When Cs<sub>4</sub>AuHCl<sub>2</sub> (space group No. 10) is calculated with DFT-PBEsol (remark: without LO-TO splitting), the ω<sub>max</sub>(Γ) is 417 cm^-1.